1. thermal Rh ALD (Rh(C2H4)2(acac) + HCOOH) on Rh(111), doses: 10 Pa for 2 s then 100 Pa for 10 s, with 5 s purges, acac: acetylacetonate: a mean-field microkinetic model on rev-vdW-DF2 (worse than guessing on published processes) (remark: this model missed its lab check; the model has no sink for the precursor's carbon, so any that stays limits growth; self-limited growth, with solid C favoured) net growth per cycle (GPC) of Rh at 300 °C 0.82 atoms/nm²